Compound	Case	Theory	Remark	Result
the reaction CH3CHCH* → CH3CCH* + H* on Co/Si-terminated CoSi(100)	-	optB88-vdW//rev-vdW-DF2	the same calculation in rev-vdW-DF2 missed its lab check; a much lower path may exist	E<sub>a</sub> from the adsorbed reactant 1.50 eV
Hf<sub>0.5</sub>Zr<sub>0.5</sub>O<sub>2</sub>, tetragonal, S.G. P42/nmc, 6.25% of cation sites occupied by Ce	clamped to the polar phase's (111) plane at +3% biaxial strain, in its own lowest orientation, one quasi-random Hf15Zr15Ce2O64 cell	DFT (LDA)	not checked against measurements; the tetragonal cell is distorted, and is tetragonal only on average	direction-averaged optical permittivity 5.48